DFT results

With HSE06 hybrid DFT, we obtain for intermetallic LiLaScCd [F-43m, no. 216] a theoretical band gap of 0.00 eV.
Calculations on Ca2MgTeS2 [C2/c, no. 15] with DFT (PBEsol) yield a theoretical band gap of 1.98 eV.
With MS1, we obtain for SrGeS2 [Pm, no. 6] a theoretical band gap of 1.14 eV.
With HSE06 hybrid DFT, we obtain for CsRbH2I4 [I422, no. 97] a theoretical band gap of 4.74 eV.
With HSE06 hybrid DFT, we obtain for the rubidium indium iodide RbInI2 [C2/c, no. 15] a theoretical band gap of 2.78 eV.
Calculations on TiTa2CN2 [P-3m1, no. 164] with HSE06 hybrid DFT yield a theoretical band gap of 0.00 eV.
With AM05, we obtain for In4GaP3Bi2 [Imm2, no. 44] a theoretical band gap of 0.00 eV.
Calculations on the scandium aluminum nitride ScAlN2 [P3m1, no. 156] with r2SCAN0 yield a theoretical band gap of 5.64 eV.
With HISS, we obtain for In3GaAs2P2 [Pmm2] a theoretical band gap of 1.48 eV.
Calculations on Ba2MgCdZn2Se6 [C2/m, no. 12] (-1.6% (010) biaxial strain) with DD-RSH-CAM yield a theoretical band gap of 3.10 eV.
Calculations on intermetallic W2IrRh [P4/mmm, no. 123] with WC yield a theoretical band gap of 0.00 eV.
With HSE06 hybrid DFT, we obtain for Mg2Zn3Se4Te [R3m] (-1.2% uniaxial strain along [1-100]) a theoretical band gap of 1.47 eV.
With M05-2X, we obtain for PbSnS2 [Amm2] a theoretical band gap of 3.04 eV. As measured, PbSnS2 (Pnma) has an optical gap of 1.05 eV.
With DFT (PBEsol), we obtain for ZrNbC [R3m] a theoretical band gap of 0.00 eV.
With TASK, we obtain for the magnesium tungsten sulfide MgWS4 [C2/c, no. 15] a theoretical band gap of 1.15 eV.
With ωB97X, we obtain for the indium gallium phosphide InGa5P6 [P31m, no. 157] (using the InGa5As6 cell parameters) a theoretical band gap of 5.87 eV.